Simulation summary

According to rev-vdW-DF2, Ta(NtBu)(NEt2)3 adsorbed on TiN(111), with a full layer of O in the places of the next N (coverage 0.68 per nm², intact) (remark: an idealized termination; a bond of the surface opens) has a shortest interfacial N-Ti bond, adsorbate N to substrate Ti of 2.09 angstrom.